Q: What does PBEsol give for HgZnCd3STe4 (P1)?
A: The ΔE_mix vs. I-4 HgZn4STe4 and I-4 HgCd4STe4 is 0.915 meV/atom.